Relaxed structures from a DFT study of Cu substituting for Al at the coincidence interface of Al3Sc(111) with Si-terminated 3C-SiC(111)

They can include metastable forms and reference structures, such as a clean host or a free molecule. Learned potentials proposed many of the starting structures, and made any amorphous part.

A slab (Al71C52CuSc24Si52, net moment 12.8 μB), relaxed in r2SCAN with the first 42 atoms held:
200
Lattice="11.5584 0 0 -5.7792 10.0099 0 0 0 35.03" pbc="T T F"
Si 0.038 0.011 13.966
Si 3.166 0.738 13.956
Si 6.247 1.494 13.966
Si 9.35 2.297 14.007
Si 0.934 3.042 13.97
Si 4.047 3.822 13.999
Si 7.133 4.646 13.97
Si -1.353 5.386 13.966
Si 1.764 6.127 13.999
Si 4.901 6.952 13.999
Si -3.546 7.731 13.956
Si -0.467 8.432 13.956
Si 2.645 9.213 13.97
C 1.39 1.29 14.541
C 4.519 2.018 14.539
C -3.136 5.917 14.541
C -0.034 6.62 14.539
C 6.227 8.263 14.539
C -2.209 8.97 14.476
C 0.899 9.693 14.541
C 9.83 0.523 14.655
C 7.574 2.768 14.655
C -0.912 3.6 14.655
C 2.263 4.312 14.652
C 5.369 5.163 14.652
C 3.079 7.427 14.652
Al 4.756 1.57 16.538
Al -0.542 6.639 16.538
Al 6.497 8.692 16.538
Al 1.865 1.313 16.568
Al 10.68 1.352 16.554
Al 7.867 1.618 16.554
Al -2.055 3.921 16.554
Sc 6.381 3.928 16.563
Sc 0.688 4.052 16.563
Al -3.393 6.317 16.568
Sc 3.642 8.921 16.563
Al 0.681 9.271 16.568
Al 3.391 4.073 16.657
Al 5.011 6.259 16.657
Al 2.309 6.569 16.657
Sc -2.209 8.97 16.673
Si 3.125 0.759 6.491
Si 6.237 1.525 6.494
Si 9.35 2.297 6.495
Si 0.903 3.071 6.495
Si 4.013 3.837 6.494
Si 7.124 4.604 6.495
Si -1.321 5.378 6.494
Si 1.794 6.149 6.494
Si 4.905 6.915 6.494
Si -3.543 7.685 6.491
Si -0.428 8.457 6.491
Si 2.685 9.226 6.495
Si -5.763 9.998 6.494
C 9.798 0.501 7.077
C 1.348 1.275 7.076
C 4.458 2.041 7.075
C 7.57 2.808 7.077
C -0.877 3.583 7.077
C 2.236 4.353 7.079
C 5.347 5.118 7.079
C -3.101 5.888 7.076
C 0.015 6.662 7.075
C 3.129 7.429 7.079
C 6.239 8.199 7.075
C -2.208 8.97 7.069
C 0.907 9.739 7.076
Si 9.799 0.501 8.979
Si 1.348 1.276 8.978
Si 4.459 2.039 8.978
Si 7.57 2.806 8.979
Si -0.878 3.584 8.979
Si 2.236 4.355 8.982
Si 5.346 5.117 8.982
Si -3.102 5.888 8.978
Si 0.014 6.662 8.978
Si 3.131 7.429 8.982
Si 6.24 8.2 8.978
Si -2.209 8.97 8.971
Si 0.908 9.738 8.979
C 4.908 0.242 9.569
C 8.024 1.011 9.581
C -0.432 1.792 9.581
C 2.68 2.562 9.582
C 5.791 3.319 9.583
C 8.899 4.088 9.581
C 0.456 4.868 9.583
C 3.571 5.633 9.59
C 6.676 6.398 9.582
C -1.768 7.171 9.569
C 1.356 7.94 9.582
C 4.465 8.714 9.583
C -3.987 9.488 9.569
Si 4.91 0.235 11.464
Si 8.025 1.013 11.477
Si -0.433 1.792 11.477
Si 2.688 2.557 11.479
Si 5.794 3.31 11.48
Si 8.9 4.087 11.477
Si 0.447 4.87 11.48
Si 3.571 5.634 11.489
Si 6.677 6.408 11.479
Si -1.775 7.173 11.464
Si 1.347 7.937 11.479
Si 4.472 8.721 11.48
Si -3.982 9.493 11.464
C 0.017 0.01 12.069
C 3.135 0.768 12.053
C 6.256 1.513 12.069
C 9.35 2.297 12.101
C 0.894 3.084 12.083
C 4.023 3.842 12.098
C 7.117 4.591 12.083
C -1.341 5.368 12.069
C 1.793 6.138 12.098
C 4.897 6.921 12.098
C -3.556 7.689 12.053
C -0.426 8.444 12.053
C 2.701 9.227 12.083
Al 0.628 2.306 18.893
Sc 3.476 2.3 18.895
Al 6.431 2.309 18.888
Sc 9.352 2.297 18.928
Al 7.926 4.748 18.894
Al -0.737 4.822 18.887
Sc 6.507 7.219 18.894
Sc 0.731 7.384 18.897
Al 2.162 9.848 18.893
Al 5.023 9.772 18.886
Al 2.079 4.807 18.96
Al 5.036 4.755 18.959
Al -2.154 7.3 18.953
Al 3.601 7.341 18.959
Al -3.682 9.76 18.95
Al -0.786 9.853 18.951
Sc 0.665 0.626 21.248
Al 3.558 0.626 21.29
Sc 6.468 0.646 21.254
Al 9.354 0.623 21.284
Al -0.758 3.138 21.285
Al 2.106 3.136 21.278
Al 5.007 3.127 21.286
Al 7.902 3.132 21.284
Sc -2.193 5.622 21.253
Al 0.687 5.649 21.291
Sc 3.573 5.635 21.264
Al 6.471 5.614 21.278
Al -3.64 8.126 21.29
Al 5.028 8.129 21.288
Al -0.755 8.152 21.294
Al 2.142 8.153 21.282
Al 2.124 1.458 23.636
Al 5.018 1.463 23.641
Al 3.568 3.965 23.634
Sc 6.465 3.968 23.649
Al -3.643 6.469 23.642
Al -0.758 6.471 23.649
Al 2.127 6.472 23.645
Al 5.02 6.472 23.634
Al -5.093 8.97 23.636
Al -0.761 1.461 23.655
Al 7.908 1.467 23.651
Al -2.201 3.966 23.652
Sc 0.684 3.966 23.652
Sc -2.203 8.972 23.67
Al 0.684 8.977 23.65
Sc 3.573 8.973 23.652
Al 0.694 2.322 26.044
Sc 3.569 2.301 25.958
Al 6.449 2.312 26.038
Sc 9.348 2.303 26.023
Al -0.734 4.792 26.047
Al 2.099 4.784 26.046
Al 5.027 4.797 26.028
Al 7.89 4.807 26.04
Sc 0.687 7.304 25.984
Al 3.574 7.34 26.046
Sc 6.461 7.307 25.96
Al -3.618 9.788 26.047
Al 2.152 9.789 26.049
Al 5.004 9.787 26.042
Al -2.206 7.324 26.064
Al -0.777 9.8 26.063
Cu 7.696 3.257 28.075
Sc 0.721 0.61 28.338
Sc 3.569 5.639 28.323
Al 9.402 0.548 28.438
Sc 6.487 0.638 28.364
Al -0.661 3.134 28.436
Al 5.058 3.156 28.446
Sc -2.2 5.612 28.364
Al 6.466 5.592 28.448
Al 3.6 0.604 28.491
Al 2.14 3.135 28.506
Al 0.695 5.607 28.509
Al -3.61 8.131 28.49
Al -0.771 8.146 28.493
Al 2.157 8.143 28.508
Al 5.021 8.13 28.506

A slab (Al71C52CuSc24Si52, net moment 11.8 μB), relaxed in r2SCAN with the first 42 atoms held:
200
Lattice="11.5584 0 0 -5.7792 10.0099 0 0 0 35.03" pbc="T T F"
Si 0.038 0.011 13.966
Si 3.166 0.738 13.956
Si 6.247 1.494 13.966
Si 9.35 2.297 14.007
Si 0.934 3.042 13.97
Si 4.047 3.822 13.999
Si 7.133 4.646 13.97
Si -1.353 5.386 13.966
Si 1.764 6.127 13.999
Si 4.901 6.952 13.999
Si -3.546 7.731 13.956
Si -0.467 8.432 13.956
Si 2.645 9.213 13.97
C 1.39 1.29 14.541
C 4.519 2.018 14.539
C -3.136 5.917 14.541
C -0.034 6.62 14.539
C 6.227 8.263 14.539
C -2.209 8.97 14.476
C 0.899 9.693 14.541
C 9.83 0.523 14.655
C 7.574 2.768 14.655
C -0.912 3.6 14.655
C 2.263 4.312 14.652
C 5.369 5.163 14.652
C 3.079 7.427 14.652
Al 4.756 1.57 16.538
Al -0.542 6.639 16.538
Al 6.497 8.692 16.538
Al 1.865 1.313 16.568
Al 10.68 1.352 16.554
Al 7.867 1.618 16.554
Al -2.055 3.921 16.554
Sc 6.381 3.928 16.563
Sc 0.688 4.052 16.563
Al -3.393 6.317 16.568
Sc 3.642 8.921 16.563
Al 0.681 9.271 16.568
Al 3.391 4.073 16.657
Al 5.011 6.259 16.657
Al 2.309 6.569 16.657
Sc -2.209 8.97 16.673
Cu -3.993 9.489 4.809
Si 3.071 0.708 6.465
Si 6.234 1.52 6.48
Si 9.356 2.297 6.481
Si 0.903 3.065 6.519
Si 4.006 3.834 6.485
Si 7.121 4.61 6.481
Si -1.321 5.387 6.485
Si 1.794 6.149 6.499
Si 4.911 6.919 6.518
Si -3.561 7.758 6.465
Si -0.434 8.46 6.514
Si 2.693 9.222 6.486
Si -5.691 9.977 6.467
C 9.828 0.493 7.032
C 4.436 2.019 7.03
C -3.109 5.918 7.03
C 1.343 1.293 7.134
C 7.57 2.808 7.062
C -0.88 3.588 7.074
C 2.235 4.354 7.082
C 5.344 5.113 7.076
C 0.016 6.662 7.077
C 3.129 7.429 7.081
C 6.225 8.185 7.133
C -2.19 8.966 7.126
C 0.913 9.739 7.072
Si 9.812 0.499 8.958
Si 1.347 1.282 9.006
Si 4.45 2.029 8.956
Si 7.57 2.806 8.964
Si -0.88 3.586 8.976
Si 2.237 4.355 8.985
Si 5.346 5.114 8.979
Si -3.107 5.901 8.957
Si 0.012 6.661 8.98
Si 3.131 7.431 8.985
Si 6.236 8.196 9.005
Si -2.203 8.969 8.998
Si 0.911 9.739 8.975
C 4.913 0.245 9.574
C 8.033 1.011 9.566
C -0.436 1.795 9.587
C 2.685 2.565 9.589
C 5.787 3.312 9.568
C 8.894 4.096 9.566
C 0.456 4.868 9.584
C 3.572 5.634 9.591
C 6.676 6.393 9.588
C -1.768 7.167 9.576
C 1.355 7.941 9.583
C 4.461 8.717 9.59
C -3.987 9.488 9.589
Si 4.913 0.238 11.466
Si 8.029 1.014 11.469
Si -0.438 1.793 11.479
Si 2.692 2.558 11.482
Si 5.793 3.306 11.472
Si 8.898 4.09 11.469
Si 0.446 4.869 11.48
Si 3.572 5.634 11.489
Si 6.678 6.403 11.481
Si -1.776 7.169 11.467
Si 1.347 7.938 11.479
Si 4.468 8.724 11.483
Si -3.982 9.493 11.474
C 0.015 0.012 12.073
C 3.137 0.769 12.058
C 6.26 1.513 12.067
C 9.348 2.3 12.1
C 0.895 3.083 12.083
C 4.025 3.843 12.099
C 7.116 4.588 12.081
C -1.341 5.366 12.07
C 1.793 6.138 12.098
C 4.897 6.922 12.098
C -3.556 7.687 12.058
C -0.426 8.444 12.054
C 2.699 9.228 12.084
Al 0.629 2.305 18.893
Sc 3.478 2.3 18.895
Al 6.432 2.309 18.887
Sc 9.353 2.297 18.929
Al 7.927 4.747 18.893
Al -0.737 4.822 18.885
Sc 6.508 7.217 18.893
Sc 0.733 7.383 18.896
Al 2.163 9.847 18.893
Al 5.024 9.771 18.886
Al -0.786 9.852 18.95
Al 2.079 4.806 18.959
Al 5.037 4.754 18.96
Al -2.153 7.3 18.951
Al 3.602 7.341 18.958
Al -3.681 9.76 18.951
Sc 0.664 0.625 21.251
Al 3.559 0.626 21.286
Sc 6.469 0.645 21.251
Al 9.354 0.624 21.285
Al -0.76 3.137 21.286
Al 2.105 3.136 21.275
Al 5.008 3.126 21.289
Al 7.902 3.132 21.286
Sc -2.193 5.622 21.251
Al 0.687 5.647 21.29
Sc 3.574 5.633 21.263
Al 6.472 5.613 21.28
Al -3.64 8.124 21.286
Al 5.027 8.129 21.284
Al -0.755 8.151 21.291
Al 2.144 8.153 21.281
Al 2.13 1.46 23.628
Al 5.032 1.458 23.648
Al 3.568 3.963 23.631
Al -3.634 6.459 23.648
Al -0.76 6.469 23.643
Al 2.126 6.473 23.645
Al 5.021 6.472 23.632
Al -5.092 8.963 23.627
Al 0.684 8.977 23.644
Al -0.763 1.462 23.658
Al 7.912 1.471 23.657
Al -2.204 3.96 23.657
Sc 0.681 3.965 23.652
Sc 6.464 3.967 23.653
Sc -2.202 8.97 23.662
Sc 3.573 8.974 23.653
Sc 3.575 2.298 25.942
Sc 6.466 7.303 25.945
Al 0.707 2.313 26.035
Al -0.756 4.79 26.05
Al 2.091 4.779 26.047
Al 5.016 4.803 26.026
Sc 0.681 7.306 25.973
Al 3.574 7.347 26.049
Al -3.617 9.788 26.032
Al 5.018 9.779 26.034
Al 6.458 2.328 26.055
Sc 9.356 2.297 26.062
Al 7.878 4.79 26.058
Al -2.203 7.325 26.063
Al -0.777 9.795 26.063
Al 2.143 9.806 26.052
Sc 0.741 0.599 28.334
Sc 3.566 5.639 28.328
Al 9.439 0.444 28.425
Sc 6.503 0.655 28.366
Al -0.556 3.155 28.424
Sc -2.209 5.593 28.365
Al 3.62 0.585 28.476
Al 2.16 3.131 28.491
Al 4.961 3.15 28.458
Al 0.691 5.637 28.507
Al 6.422 5.677 28.46
Al -3.584 8.125 28.477
Al -0.762 8.139 28.513
Al 2.131 8.13 28.507
Al 5.036 8.112 28.492
